{"compound": "ZnC₄O₄·2H₂O", "space_group": "C2/c, No. 15", "system": "point defect V(H)×, 8f site at (0.03, 0.19, 0.94), H-rich conditions", "method": "r²SCAN", "unrelaxed formation energy [eV]": 3.29, "change of net moment [μB]": 1}
{"compound": "BiNi₂SnO₆", "space_group": "R3, No. 146", "method": "r²SCAN", "net moment [μB/atom]": 0.00}
{"compound": "Ba3P3N7", "space_group": "P2/c", "system": "(010) surface, ending in 2 Ba over N", "method": "r²SCAN", "surface energy [J/m2]": 0.60}
{"compound": "Ba2MgBi2", "space_group": "Cmc21", "system": "interstitial Ba", "method": "DD-RSH-CAM", "remark": "further charges may be stable", "transition level above valence band (+2/+1) [eV]": 1.02, "transition level below conduction band (+2/+1) [eV]": 0.03, "transition level above valence band (+1/0) [eV]": 1.06, "transition level below conduction band (+1/0) [eV]": 0.00}
{"compound": "Tl₂MnF₅·H₂O(010) surface", "space_group": "Cmcm, No. 63", "system": "terminated by O over 2 H, 2 F, 2 Tl and Mn₂F₆, from the bulk band edges", "method": "HSE", "electron affinity [eV]": 4.22}
{"compound": "double perovskite Sr₂AlNbO₆", "system": "point defect V(O)", "method": "HSE", "transition level above valence band (+2/+1) [eV]": 3.24, "transition level below conduction band (+2/+1) [eV]": 1.28, "transition level above valence band (+1/0) [eV]": 3.90, "transition level below conduction band (+1/0) [eV]": 0.61, "transition level above valence band (0/-1) [eV]": 4.10, "transition level below conduction band (0/-1) [eV]": 0.41}
{"compound": "O1-NiO₂", "system": "point defect V(O), at the chemical potentials of the host's decomposition phases", "method": "r²SCAN+rVV10 with HSE06 band edges", "formation energy with Fermi level in mid gap [eV]": 2.04}
{"compound": "SrLaInO₄", "space_group": "Pca2₁, No. 29", "system": "point defect In(La)", "method": "r²SCAN with HSE06 band edges", "unpaired electrons (charge +1)": 1, "unpaired electrons (charge 0)": 0.00, "unpaired electrons (charge -2)": 0.00}
{"compound": "Al2O3", "system": "Cu migration by the interstitial mechanism, corundum, charge +1", "method": "RPA+ on HSE06's orbitals", "remark": "this method missed its lab check", "migration barrier (within the (0 0 1) plane) [eV]": 1.99}
{"compound": "rutile GeO₂", "space_group": "P4₂/mnm, No. 136", "system": "Hᵢ migration, q=+1", "method": "r²SCAN", "migration barrier (along [0 0 1]) [eV]": 0.71, "upper bound on the migration barrier (in all three dimensions) [eV]": 1.63}
{"compound": "V₃GeC", "space_group": "Cmcm, No. 63", "system": "isolated As impurity", "method": "r²SCAN", "remark": "it replaces Ge", "heat of solution at saturation [eV]": 0.11, "change of volume [Å³ per solute atom]": -0.1}
{"compound": "pseudocubic Si3P4", "space_group": "P-43m", "system": "Si vacancy, in the growth that favours it most", "method": "r²SCAN with HSE06 band edges", "remark": "further charges may be stable", "formation energy with Fermi level at valence band top (charge +3) [eV]": 2.44, "formation energy with Fermi level at valence band top (charge 0) [eV]": 1.56, "formation energy with Fermi level at valence band top (charge -1) [eV]": 3.36}
{"compound": "Cs₂YbCl₄(001) surface", "space_group": "I4/mmm, No. 139", "system": "terminated by Cl over Cs, from the bulk band edges", "method": "HSE", "remark": "The ionisation energy lies outside the usual range, so it may be wrong", "ionization energy [eV]": 3.50}
{"compound": "BaMg₁₂(101) surface", "space_group": "I4/mmm, No. 139", "system": "terminated by Mg over Mg and 4 Mg and, on the other side, terminated by BaMg₄ over Mg", "method": "r²SCAN", "mean surface energy [J/m²]": 0.71, "mean tensile surface stress averaged over directions [N/m]": 0.3}
{"compound": "Ba₃SrIr₂O₉(001) surface", "space_group": "C2/c, No. 15", "system": "terminated by a half-occupied layer of BaO over O and Ir", "method": "r²SCAN", "outer atoms move out from slab middle (O) [Å]": 0.33, "outer atoms move out from slab middle (Ba) [Å]": 0.25}
{"compound": "Ag₂CdSiTe₂Se₂(113) surface", "space_group": "Fmm2, No. 42", "system": "terminated by Ag over Se, from the bulk band edges", "method": "HSE", "ionization energy [eV]": 5.48}